First-principles data

## Sn<sub>2</sub>Ag<sub>3</sub>Ni<sub>3</sub>(11-20) slab (No. 166), 8.7 Å thick layer
PBEsol results
density of states N(E) averaged over approximately E<sub>F</sub> ± 0.2 eV: 0.550 states/eV per atom

## Zn<sub>3</sub>La<sub>2</sub>Ba(110) slab (No. 123), 5.3 Å thick layer
PBEsol results
remark: doubtful
density of states N(E) averaged over approximately E<sub>F</sub> ± 0.2 eV: 1.417 states/eV per atom

## Pd<sub>4</sub>MnTi<sub>3</sub>(110) slab (No. 123), 8.7 Å thick layer
vdW-DF3-opt1 results
density of states N(E) averaged over approximately E<sub>F</sub> ± 0.2 eV: 0.965 states/eV per atom

## InZnLaCa(110) slab (No. 216), 8.0 Å thick layer
r2SCAN results
remark: doubtful
density of states N(E) averaged over approximately E<sub>F</sub> ± 0.2 eV: 0.538 states/eV per atom

## BiCo<sub>3</sub>La<sub>3</sub>(0001) slab (No. 176), 10.6 Å thick layer
HISS results
density of states N(E) averaged over approximately E<sub>F</sub> ± 0.2 eV: 0.232 states/eV per atom
DOS spin polarization near E<sub>F</sub>: -31.97 %
largest on-site spin moment: 1.951 μ_B

## RuNbGe(11-20) slab (No. 187), 8.5 Å thick layer
HSE06 results
density of states N(E) averaged over approximately E<sub>F</sub> ± 0.2 eV: 0.616 states/eV per atom

## Al<sub>3</sub>In<sub>2</sub>RhY<sub>3</sub>(10-10) slab (No. 189), 18.5 Å thick layer
HSE12 results
remark: doubtful
density of states N(E) averaged over approximately E<sub>F</sub> ± 0.2 eV: 0.437 states/eV per atom

## NiPtCo<sub>2</sub>Fe<sub>2</sub>(10-10) slab (No. 164), 14.0 Å thick layer
HSE06 results
density of states N(E) averaged over approximately E<sub>F</sub> ± 0.2 eV: 0.179 states/eV per atom
DOS spin polarization near E<sub>F</sub>: 28.19 %
largest on-site spin moment: 3.406 μ_B

## Ga<sub>2</sub>Ag<sub>3</sub>(0001) slab (No. 148), 10.7 Å thick layer
PBEsol results
density of states N(E) averaged over approximately E<sub>F</sub> ± 0.2 eV: 0.275 states/eV per atom

## stage-1 LiC<sub>6</sub>
r2SCAN results
density of states N(E) averaged over approximately E<sub>F</sub> ± 0.2 eV: 0.152 states/eV per atom

## Al<sub>5</sub>Pt<sub>4</sub>Rh (No. 83)
r2SCAN results
density of states N(E) averaged over approximately E<sub>F</sub> ± 0.2 eV: 0.322 states/eV per atom

## AlNiPtCo(11-20) slab (No. 160), 5.4 Å thick layer
PBEsol results
density of states N(E) averaged over approximately E<sub>F</sub> ± 0.2 eV: 1.114 states/eV per atom
DOS spin polarization near E<sub>F</sub>: -65.27 %
largest on-site spin moment: 1.635 μ_B

## γ-Rh<sub>2</sub>SrAs<sub>2</sub>(101) slab, 15.2 Å thick layer
r2SCAN results
density of states N(E) averaged over approximately E<sub>F</sub> ± 0.2 eV: 0.401 states/eV per atom

## MnNiN2 (I-42d), (110) surface, 7.5 Å film
HSE06 results
density of states N(E) averaged over approximately E<sub>F</sub> ± 0.2 eV: 0.328 states/eV per atom

## Al<sub>2</sub>IrCr(110) slab (No. 225), 6.4 Å thick layer
BEEF-vdW results
density of states N(E) averaged over approximately E<sub>F</sub> ± 0.2 eV: 0.490 states/eV per atom
largest on-site spin moment: 3.243 μ_B

## Sc<sub>3</sub>Y<sub>4</sub> (No. 139)
PBEsol results
density of states N(E) averaged over approximately E<sub>F</sub> ± 0.2 eV: 1.672 states/eV per atom